DFT results

Q: What does HSE06+D3(BJ) give for a selenium vacancy with an added fluorine atom near the interface of amorphous HfO₂ on monolayer WSe₂ (1.6 Å into the monolayer WSe2 from interface 1) (remark: one site in one model; includes a wider rearrangement of the stack; its depth differs with its charge; this method missed its lab check)?
A: The ε(-2/-3) − E_VBM (monolayer WSe₂) is 1.75 eV.